We ran a learned potential on a-SiO2-SrO-Sc2O3 (molar ratio 54.9:41.5:3.6) and found that its density is 3.381 g/cm³, its number density is 66.859 atoms/nm³ and its mean coordination of the cations is 5.285.
We ran r2SCAN on Ti58Co31Ta11 amorphous alloy (remark: a learned potential made the glass) and found that its density is 7.344 g/cm³, its mean coordination is 12.523, its mean bond length is 2.779 Å and its formation energy is -0.067 eV/atom.
When a-Se67Si18Ga9Ge6 is calculated with r²SCAN+rVV10 (remark: a learned potential made the glass), the density is 3.804 g/cm³, the Young's modulus is 17.550 GPa, the mean coordination is 2.747, the mean bond length is 2.342 Å and the formation energy is -0.381 eV/atom.
We ran r²SCAN+rVV10 on a-Nb2O5-HfO2-PbO (molar ratio 50.4:34.6:15) (remark: a learned potential made the glass) and found that its density is 5.654 g/cm³, its Young's modulus is 70.936 GPa, its mean coordination of the cations is 5.769, its mean bond length is 2.051 Å and its formation energy is -2.950 eV/atom.
When amorphous Ge30Sb8Se35Te27 is calculated with r²SCAN+rVV10 (remark: a learned potential made the glass), the density is 4.95 g/cm³.
When a-Te67Sb26Si7 is calculated with r²SCAN+rVV10 (remark: a learned potential made the glass), the density is 5.584 g/cm³, the Young's modulus is 20.991 GPa, the mean coordination is 2.616, the mean bond length is 2.817 Å and the formation energy is 0.015 eV/atom.
We ran r²SCAN+rVV10 on a-TiO2-Nb2O5 (molar ratio 68.4:31.6) (remark: a learned potential made the glass) and found that its density is 4.319 g/cm³, its Young's modulus is 98.500 GPa, its mean coordination of the cations is 5.707, its mean bond length is 1.958 Å and its formation energy is -3.054 eV/atom.
We ran r²SCAN+rVV10 on amorphous Sn61In39 oxide (remark: a learned potential made the glass) and found that its density is 6.764 g/cm³, its Young's modulus is 122.100 GPa, its mean coordination of the cations is 5.829, its mean bond length is 2.102 Å and its formation energy is -1.772 eV/atom.
We ran r²SCAN+rVV10 on amorphous Ta68Al25Zr7 oxide (remark: a learned potential made the glass) and found that its density is 6.61 g/cm³.
We ran r²SCAN+rVV10 on a-Te54Ge38Sb8 (remark: a learned potential made the glass) and found that its density is 5.562 g/cm³, its Young's modulus is 24.584 GPa, its mean coordination is 2.872, its mean bond length is 2.752 Å and its formation energy is 0.059 eV/atom.
We ran r²SCAN+rVV10 on a-Hf0.86Zr0.14O1.83N0.12 (remark: a learned potential made the glass) and found that its density is 8.951 g/cm³, its Young's modulus is 150.741 GPa, its mean coordination of the cations is 6.373, its mean bond length is 2.113 Å and its formation energy is -3.576 eV/atom.
When a-In2O3-Ga2O3-SnO2 (33.3 mol% In2O3 and 25.4 mol% Ga2O3, balance SnO2) is calculated with r²SCAN+rVV10 (remark: a learned potential made the glass), the density is 6.398 g/cm³, the Young's modulus is 116.320 GPa, the mean coordination of the cations is 5.357, the mean bond length is 2.057 Å and the formation energy is -1.841 eV/atom.